Calculated properties

[r²SCAN] K2LiBP2O8 (P21/c): effective mass of electrons = 0.56 m₀
[r2SCAN+rVV10] IrWSe4 (Cm): effective mass of electrons = 2.00 m₀
[r²SCAN] LiBaGaN2 (C2/m): effective mass of electrons = 0.27 m₀
[r²SCAN] K2MgRuH6 (P-3m1): effective mass of electrons = 0.96 m₀
[r2SCAN+rVV10] Rh3SBr7 (P3m1): effective mass of electrons = 1.20 m₀
[r²SCAN] CsIrO4 (I41/a): effective mass of electrons = 21.00 m₀
[r²SCAN] CuPtF6 (P-1): effective mass of electrons = 12.00 m₀
[r2SCAN+rVV10] (NH4)2HAsO4 (P21/c): effective mass of electrons = 0.51 m₀
[r2SCAN+U] Ca3Mn3(AsO4)4 (P21/c): effective mass of electrons = 0.48 m₀
[r²SCAN] Li3AuS2 (Ibam): effective mass of electrons = 0.43 m₀
[r2SCAN+rVV10] ZrS2 (I4/m): effective mass of electrons = 0.94 m₀
[r²SCAN] YBi3O6 (R-3): effective mass of electrons = 1.10 m₀